Computed values

1. PtSSe (S-Pt-Se from the bottom) on PtS₂ bilayer sliding from AbC AbC to AbC BcA stacking, stacking listed bottom to top, anions in uppercase, layers strained to a common in-plane lattice constant: HSE06-D3(BJ) on r2SCAN+rVV10 geometries (remark: not checked against measurements) change in electrostatic potential difference across the slab (vacuum above minus vacuum below) 14.1 mV, magnitude of ΔP_2D/2 on switching (out-of-plane dipole per unit area) 0.063 pC/m